Within transition-state theory with Eckart tunneling on PBE0-D3(BJ)//ωB97X-D3(BJ), the gas-phase protolysis SiHCl3 + H2O2 → SiHCl2OOH + HCl (remark: the same calculation in ωB97M-V missed its lab check on rates) is found to have a log₁₀[k∞(100 °C)/(cm³ molec⁻¹ s⁻¹)] of -25.1, a log₁₀[k∞(200 °C)/(cm³ molec⁻¹ s⁻¹)] of -22.8, a log₁₀[k∞(300 °C)/(cm³ molec⁻¹ s⁻¹)] of -21.2 and a log₁₀[k∞(400 °C)/(cm³ molec⁻¹ s⁻¹)] of -20.1.